How well do first-principles methods describe LuRe2 (P63/mmc)?

Lattice constant a
- calculated, r2SCAN: 5.34 Å
- measured: 5.335 Å (MgZn2 type (C14))

Lattice constant c
- calculated, r2SCAN: 8.702 Å
- measured: 8.717 Å (MgZn2 type (C14))